r2SCAN gives K substituting for Ba (9-fold site) in BaGe2 [Pnma] (1 in 16) a lattice parameter a of 9.116 Å, a b lattice parameter of 6.869 Å, a c-axis length of 11.71 Å, an average of the 9 shortest interatomic distances from the doping site of 3.525 Å and a relative change in mean atomic volume of -0.226 %.

r2SCAN predicts that the (101) tetragonal Au2PtMg3 surface [P4/mmm, no. 123] (6.0 Å thick film) has a WF of 3.84 eV.